DFT results

bilayer SnS₂ in antiparallel alignment as it slides from the AbC AcB to the AbC BaC configuration, stacking sequence read from the bottom up, capital letters denote anions by r²SCAN+rVV10 (remark: not checked against measurements) => second-order 2D elastic constant C11 of a single sheet 81.4 N/m, second-order 2D elastic constant C12 of a single sheet 19.9 N/m
bilayer α-In₂Se₃ with oppositely polarized layers (tetrahedral sides outward) sliding from AbBcA BaCcB into AbBcA CbAaC registry, stacking sequence read from the bottom up, capital letters denote anions by DFT-LDA (remark: not checked against measurements) => second-order 2D elastic constant C11 of a single sheet 71.7 N/m, second-order 2D elastic constant C12 of a single sheet 30.3 N/m
0°-aligned MoS₂ bilayer undergoing interlayer slip from AbA-BcB to AbA-CaC stacking, biaxial strain ε = -1%, site order: bottom to top, uppercase = anion by DFT-LDA (remark: not checked against measurements) => second-order 2D elastic constant C11 of a single sheet 157.6 N/m, second-order 2D elastic constant C12 of a single sheet 35.3 N/m